Calculated properties

NiCuIn (F-43m) (on the lattice of NiAuIn) was studied in WC, where its magnetization M equals 0.0 μB per atom.

Within HSEsol, AlFeNiTi (F-43m, cubic) (remark: doubtful) is found to have a magnetization M of 0.2 μB per atom.

Within PBEsol, Cr2Li3MoO6 (C2/m, monoclinic) (remark: doubtful) is found to have a magnetization M of 0.2 μB per atom.

Within r2SCAN, CrMo2O6Ta (R3, rhombohedral) (remark: doubtful) is found to have a magnetization M of 0.1 μB per atom.

Ti3IrCo2 (P4/mmm) was studied in PBEsol+SOC, where its magnetization M equals 0.2 μB per atom.

Within vdW-DF, FeW3 (R-3m, rhombohedral) is found to have a magnetization M of 0.0 μB per atom.

Within r2SCAN, Al2Fe7 (P-3m1, trigonal) (+1.2% biaxial strain in the (0001) plane) is found to have a magnetization M of 1.9 μB per atom.

Experimentally, Co0.25Ni0.75 (alloy, fcc, Fm-3m) has a saturation moment per atom of 0.876 μB (298 K). CoNi3 (C2/m) was studied in OFR2, where its magnetization M equals 0.9 μB per atom.

F5SrTi (C2/c, monoclinic) (at 4.5 GPa) was studied in r²SCANh, where its magnetization M equals 0.1 μB per atom.

Within LDA, Al3CuTi2 (R-3m, rhombohedral) (+2.25% biaxial strain in the (11-20) plane) is found to have a magnetization M of 0.0 μB per atom.

Within PBEsol, MnO6Pb2Te (Fm-3m, cubic) (on the lattice of Ba2MnTeO6) is found to have a magnetization M of 0.5 μB per atom.

Within r²SCANh, F6NaRu (R-3, rhombohedral) (-0.5% biaxial strain in the (0001) plane) is found to have a magnetization M of 0.4 μB per atom.

Within revTPSS, F6SrV (R-3m, rhombohedral) (+2% biaxial strain in the (11-20) plane) is found to have a magnetization M of 0.1 μB per atom.

AlFeO2Sr6 (Fm-3m, cubic) was studied in N12, where its magnetization M equals 0.2 μB per atom.

As measured, unstrained Lu2V2O7 (pyrochlore, Fd-3m) has a saturation moment per atom of 0.169 μB (4.2 K). pyrochlore Lu2V2O7 (Fd-3m) (+2.4% uniaxial strain along [110], other dimensions held) was studied in HSE06, where its magnetization M equals 0.2 μB per atom.

rutile MoO2 (P4_2/mnm, tetragonal) was studied in LDA+U, where its magnetization M equals 0.7 μB per atom.

Ba2V3O9 (P21) (-1% biaxial strain in the (001) plane) was studied in HSE12, where its magnetization M equals 0.1 μB per atom.

CoGaTi2 (F-43m, cubic) was studied in HSE06 (remark: doubtful), where its magnetization M equals 0.5 μB per atom.

Cd2ClI5Mn (Cm, monoclinic) was studied in PBEsol+SOC, where its magnetization M equals 0.6 μB per atom.

IrPdO4 (Cmmm) (+0.75% biaxial strain in the (001) plane) was studied in MS2, where its magnetization M equals 0.2 μB per atom.

Within LDA, VCdI4 (C2/m) is found to have a magnetization M of 0.5 μB per atom.

Within rVV10, MoSSe (P2_1/m, monoclinic) (on the lattice of SnSSe) is found to have a magnetization M of 0.7 μB per atom.

Ba2CaRuSe6 (I4/m, tetragonal) was studied in LDA, where its magnetization M equals 0.0 μB per atom.

Within AM05, AuCMnSc2 (P4/mmm, tetragonal) (at 2 GPa) (remark: not the ground state) is found to have a magnetization M of 0.4 μB per atom.